DFT results

ε-hafnium dihydride, +1.6% biaxial strain in the (001) plane, other dimensions held
functional: DFT-PBE
theoretical E$_{gap}$: 0.0 eV